According to transition-state theory on r²SCAN+rVV10, the reaction Co(C5H5)(CO)* + H2 → Co(C5H5)(CO)(H2) (which leaves the surface, with the co-reactant's H-H bond parted) on amorphous Si3N4 with 4.3 NH2 and 4.3 NH per nm², carrying the product of CoCp(CO)2 → Co(C5H5)(CO)* + CO (1.16 nm² cell, gas at 10 Pa) (remark: not checked against measurements; a lower path may exist; a spin crossing wasn't calculated; a structure isn't fully relaxed; its edge-sharing tetrahedra may be unusually reactive; its electronic state is in doubt; one patch of a glass that a learned potential made; the precursor's own reaction is doubtful; the slab has a lower form) has an Arrhenius activation energy of the reaction from the adsorbed state at 250 °C of 0.95 eV, a log10 of the first-order pre-exponential factor for reaction of the adsorbed species in s⁻¹ at 250 °C of 12.8, a common logarithm of the forward reaction rate coefficient (per second, from the adsorbed state) at 250 °C of 3.7, a base-10 logarithm of the reverse rate coefficient in s⁻¹ at 250 °C of 3.5 and a log10 of the reactive sticking probability at 250 °C of -9.6.
At the transition-state theory on rev-vdW-DF2//r²SCAN+rVV10 level, the reaction MoCp2H2 → MoH(C5H5)2* + H* (MoCp2H2 = bis(cyclopentadienyl)dihydridomolybdenum) at a full inhibitor layer of aniline (bound by aniline → C6H6N* + ½ H2; 2.7 per nm²) on clean W(110) (1.48 nm² cell, gas at 10 Pa) (remark: not checked against measurements; a higher saddle may lie on the way; from a constrained structure, not a true saddle; other bonds change too; the inhibitors move aside, over an unknown barrier; the top may be a constrained point on the way into the layer; with estimated vibrations) shows an Arrhenius activation energy of the reaction from the adsorbed state at 250 °C of 1.11 eV, a common logarithm of the forward reaction rate coefficient (per second, from the adsorbed state) at 250 °C of 1.4 and a log10 of the reactive sticking probability at 250 °C of -9.3.
At the transition-state theory on rev-vdW-DF2//r²SCAN+rVV10 level, the reaction Ru(tmm)(CO)3 → Ru(tmm)(CO)2* + CO* (Ru(tmm)(CO)3 = tricarbonyl(trimethylenemethane)ruthenium) at a full inhibitor layer of pinacolborane (bound by HBpin → HBpin*; 2.2 per nm²), less one molecule per cell, on bare TiN(100) slab (1.78 nm² cell, gas at 10 Pa) (remark: not checked against measurements; an unconfirmed saddle; its electronic state is in doubt; the inhibitors move aside, over an unknown barrier; with estimated vibrations) shows an Arrhenius activation energy of the reaction from the adsorbed state at 250 °C of 0.64 eV, a common logarithm of the forward reaction rate coefficient (per second, from the adsorbed state) at 250 °C of 6.9, a base-10 logarithm of the reverse rate coefficient in s⁻¹ at 250 °C of 3.1 and a log₁₀ of the forward reaction rate per surface site (s⁻¹) at 250 °C, back reaction ignored of 1.4.
According to transition-state theory on HSE06-D3(BJ)//r²SCAN+rVV10, the reaction [C6H7N]* + HfCl4 → [C6H7N]·HfCl4* at a full inhibitor layer of aniline (bound by aniline → C6H6N* + H*; 1.7 per nm²) on clean amorphous HfO2 (1.19 nm² cell, gas at 10 Pa) (remark: not checked against measurements; an unconfirmed saddle; one patch of a glass that a learned potential made; with estimated vibrations) has an Arrhenius activation energy of the reaction from the adsorbed state at 250 °C of 1.52 eV, a common logarithm of the forward reaction rate coefficient (per second, from the adsorbed state) at 250 °C of -1.6, a base-10 logarithm of the reverse rate coefficient in s⁻¹ at 250 °C of 6.2 and a log₁₀ of the forward reaction rate per surface site (s⁻¹) at 250 °C, back reaction ignored of -1.6.